Simulation summary

According to PBEsol, hexagonal ordered Ta₀.₅Nb₀.₅C [P6̄m2] (remark: doubtful: the k-mesh, or the interpolation on it, may be too coarse) has a density of states within about 0.4 eV of the Fermi level of 0.386 states/eV per atom.
According to HSE06, a neutral La vacancy (next to 4 Cl and 2 In) in La4InCl5 [P-1] (30-atom cell) has a density of states within about 0.4 eV of the Fermi level of 0.305 states/eV per atom.
At the BLYP level, tetragonal CrMnYSi₂ [I4̄m2] shows a density of states within about 0.4 eV of the Fermi level of 0.782 states/eV per atom, a spin polarisation near the Fermi level of -6.78 % and a largest spin moment on one atom of 2.708 μB.
At the PBEsol level, substitutional zinc on the indium site (Zn_In) (6-fold site) in tetragonal In₃S₄ [I4₁/amd] (1-in-12 replacement) shows a density of states within about 0.4 eV of the Fermi level of 0.277 states/eV per atom.